DFT results

[AM05] MgRuO4F (space group C2/m): computed band gap = 0.00 eV
[HSE06 hybrid DFT] Hf2ZrVN4 (hafnium zirconium vanadium nitride) (space group Pmm2): computed band gap = 0.00 eV
[DFT (PBEsol)] Nb3Ti4Mo intermetallic (space group P4/mmm): computed band gap = 0.00 eV
[WC] Cu3RbSSe (space group P3m1): computed band gap = 1.52 eV
[HSE06 hybrid DFT] Pb3SnO6 (lead tin oxide) (space group R-3), external pressure of 6 GPa: computed band gap = 2.00 eV
[BLYP] 2H-YCuO2 (space group P63/mmc): computed band gap = 2.71 eV; vs experiment: YCuO2 (phase not stated): optical gap = 3.5 eV
[HSE06 hybrid DFT] OsGa intermetallic (space group Pm-3m): computed band gap = 0.00 eV
[AM05] AuZn3 intermetallic (space group Pm-3m): computed band gap = 0.00 eV; vs experiment: AuZn3 (primitive cubic, Pm-3n): band gap = 0 eV (a metal, no gap)
[HSE03] Mg6AgSn intermetallic (space group P4/mmm), using the Mg6InSn cell parameters: computed band gap = 0.00 eV
[r2SCANh+SOC] CdPb3S2Se2 (space group R3m), under uniaxial strain of -3% in the [11-20] direction: computed band gap = 0.92 eV
[r2SCAN meta-GGA] BiSrBS4 (space group C2/m), ε_biax = +1.2% in the (100) plane: computed band gap = 2.16 eV
[r2SCANh] ScAcTeO6 (space group P312), +2% axial strain along [0001] at fixed cross-section: computed band gap = 4.61 eV